Calculated properties

Task: estimate the r2SCAN+rVV10 result for tricarbonyl(1,3-cyclohexadiene)ruthenium adsorbed on a full inhibitor layer of butylphosphonic acid (bound by BuPO3H2 → PC4H10O3* + ½ H2; 5.7 per nm²), less one molecule per cell, on bare Ru(0001) (1.57 nm² cell) (remark: the reference layer relaxed to a lower form).
Answer: shortest oxygen–hydrogen distance, from the molecule to an inhibitor 2.59 Å, Δz of the precursor's Ru from the undisturbed layer's top heavy atom, positive above it 1.2 Å and q_Bader of the adsorbed molecule -0.01 e

Task: estimate the r2SCAN+rVV10 result for Mo(CO)6 adsorbed on a full inhibitor layer of trimethoxy(propyl)silane (bound by Si(nPr)(OMe)3 + H* → SiC5H13O2* + CH4O; 2.8 per nm²) on amorphous SiO2 with 4.1 OH per nm² (1.45 nm² cell) (remark: one patch of a glass that a learned potential made; the slab has a lower form).
Answer: shortest oxygen–hydrogen distance, from the molecule to an inhibitor 2.47 Å, Δz of the precursor's Mo from the undisturbed layer's top heavy atom, positive above it 2.2 Å and q_Bader of the adsorbed molecule -0.02 e

Task: estimate the r2SCAN+rVV10 result for tricarbonyl(trimethylenemethane)ruthenium adsorbed on a full inhibitor layer of butanethiol (bound by BuSH → C4H9S* + ½ H2; 5.6 per nm²) on bare TiN(100) (1.78 nm² cell) (remark: its electronic state is in doubt; the reference layer relaxed to a lower form).
Answer: shortest oxygen–hydrogen distance, from the molecule to an inhibitor 2.55 Å, Δz of the precursor's Ru from the undisturbed layer's top heavy atom, positive above it 3.9 Å and q_Bader of the adsorbed molecule -0.01 e

Task: estimate the r2SCAN+rVV10 result for MoOCl4 adsorbed on a full inhibitor layer of acetylacetone (enol) (bound by Hacac → C5H7O2* + ½ H2; 3.3 per nm²) on bare molybdenum(110) (1.54 nm² cell) (remark: the adsorbed precursor is ionized, so this holds only at about one per cell).
Answer: shortest oxygen–hydrogen distance, from the molecule to an inhibitor 2.07 Å, Δz of the precursor's Mo from the undisturbed layer's top heavy atom, positive above it 1.9 Å and q_Bader of the adsorbed molecule -0.92 e